Simulation summary

PBEsol run on Al4CuPd2 in P4/mmm finished: elastic constant C33 = 175.2 GPa, elastic constant C44 = 70.98 GPa, Poisson's ratio (Hill average) = 0.342, longitudinal speed of sound in a polycrystal = 5.754 km/s, transverse speed of sound in a polycrystal = 2.818 km/s, elastic Debye temperature = 382.1 K